First-principles data

Cs2Sr2SbAsO6 (P3) by G0W0 with spin-orbit coupling -> calculated band gap Eg 5.42 eV
Sr2HgSn (Fm-3m), temperature: 300 by Boltzmann equation in r2SCAN -> BTE-calculated mean phonon thermal conductivity κph at room temperature using the r²SCAN functional 0.85 W m-1 K-1, lattice thermal conductivity along the least conductive direction at room temperature (BTE, r2SCAN) 0.85 W m-1 K-1, anisotropy factor κ_lat(max)/κ_lat(min) at room temperature from the BTE with the r2SCAN meta-GGA 1.00, average phonon broadening relative to mode frequency at room temperature from the BTE with the r2SCAN functional 5.59 %, Wigner coherence term as a fraction of the total lattice thermal conductivity at room temperature (r2SCAN, Boltzmann transport) 12.14 %
TiRuO4 (Cmmm), transition: Néel by r2SCAN linear response, Monte Carlo -> Néel temperature from linear-response theory 211 K
silica (SiO2) (Cc), (021)-oriented surface by DFT (PBEsol) (remark: may be polar) -> surface energy γ 1.85 J m⁻² [experiment: SiO2 (amorphous): mean surface energy 0.259 J/m² (296 K, surface in air, HF solution calorimetry)]
Bi2MnTiO6 (R3) by r2SCAN meta-GGA -> atomic volume 13.1 Å³/atom
CaMgSn2Sb4 (R-3m) by r2SCAN+rVV10 -> ρ 5.73 g/cm³, ΔE vs. competing phases 188 meV per atom, cohesive energy 3.01 eV per atom, DOS at EF 0.62 per eV per atom
BaZn3O4 (Cmc21) by r2SCAN, of the electrons alone, at long wavelengths -> birefringence δ 0.023, index of refraction (n) 2.047
Mg3N2 (Ia-3) by r2SCAN meta-GGA -> LTC in the direction of easiest heat flow at room temperature from the phonon Boltzmann equation at the r2SCAN level 14.47 W m-1 K-1
PbIn8O8(111) slab (Fm-3m) by r2SCAN meta-GGA -> surface energy γ 0.49 J m⁻²
Ti3ON3 (I-43m) by r2SCAN meta-GGA -> shear modulus μ 126 GPa, Young's modulus 305 GPa
HfZnGa2(114) slab (I4/mmm) by DFT (PBEsol) -> surface energy γ 1.42 J m⁻²
tungsten trioxide (WO3) (P2) by r2SCAN meta-GGA -> compression modulus 129 GPa [experiment: WO3 (P21/c): bulk modulus 27 GPa]
Hg2WO4 (C2/c) by r2SCAN with independent particles and HSE06's gap, where absorption reaches 1 per μm (remark: by direct transitions alone, 0.16 eV above the indirect gap) -> E(α = 1 μm⁻¹) 3.14 eV
Ca4Mg13Al12 (I-43m) by r2SCAN meta-GGA -> shear modulus μ 31 GPa, Young's modulus 78 GPa
Cs6TlMnO6(001) slab (P2_1/m) by r2SCAN meta-GGA -> surface energy γ 0.18 J m⁻²
K2PdC2 (P-3m1) by r2SCAN meta-GGA -> ρ 2.91 g/cm³, ΔE vs. competing phases -25 meV per atom, cohesive energy 4.27 eV per atom
AgScSe2 (R3m) by HSE06 hybrid DFT -> calculated band gap Eg 1.73 eV
CaMg2Bi2 (R-3m) by HSE06+D3 -> calculated band gap Eg 0.82 eV
CuZnSeBr (R3m) by rev-vdW-DF2 -> formation energy per atom -0.47 eV per atom
Sc3ZrC3O (Pm-3m) by r2SCAN meta-GGA -> r2SCAN resistivity of a square wire of width 8 nm at room temperature 32.8 μΩ cm
ZrNi2B2C (I4/mmm) by r2SCAN meta-GGA -> magnetic moment 0.00 μ_B/atom
MgZnBe2S4 (I-4), temperature: 300, grain: 20, mass of: Zn, mass: 24.3 by Boltzmann equation in r2SCAN, with Zn's mass set to 24.3 -> share of κ_lat due to interband phonon tunnelling at room temperature (r2SCAN, Boltzmann equation, mass substitution on one element) 0.53 %, Γ_4ph/Γ_total of heat-carrying phonons at room temperature (r2SCAN, BTE, mass of one element changed) 6.0 %, Λ50 at room temperature (phonon BTE, r2SCAN, mass of one element changed) 139.3 nm, lattice thermal conductivity along the a axis at room temperature from the Boltzmann transport equation in r2SCAN with the atomic mass of one element changed 29.58 W m-1 K-1, κL along b at room temperature (r2SCAN, phonon BTE, modified mass for one element) 29.58 W m-1 K-1, c-axis lattice thermal conductivity at room temperature from the Boltzmann transport equation in r2SCAN with the atomic mass of one element altered 26.52 W m-1 K-1
half-Heusler zirconium nickel tin (F-43m), temperature: 300 by r2SCAN+rVV10 -> LTC in the direction of easiest heat flow at room temperature from the phonon Boltzmann equation at the r2SCAN level 18.72 W m-1 K-1, average lattice thermal conductivity κL at room temperature without isotope scattering (Boltzmann transport equation, r2SCAN) 20.91 W m-1 K-1, four-phonon scattering fraction for heat-carrying modes at room temperature from the Boltzmann transport equation with r2SCAN 3.9 %, κ-weighted median phonon MFP (r2SCAN, BTE, 300 K) 49.5 nm, κ_lat along the a axis at room temperature from the phonon Boltzmann equation in r2SCAN 18.72 W m-1 K-1, κL along b at room temperature (r2SCAN, phonon BTE) 18.72 W m-1 K-1 [experiment: thermal conductivity 11.14 W/(m K) (half-Heusler, 298 K)]
K4Tl4Al6Si6O24ClF (P23) by r2SCAN meta-GGA -> compression modulus 76 GPa